Calculated properties

* HgZr2TiS6 in P-3m1: HSE06 band gap by HSE06 0.00 eV
* Nb2CuLiS4 in R-3m: HSE06 band gap by HSE06 0.82 eV
* YTeCl in Pmmn: HSE06 band gap by HSE06 1.78 eV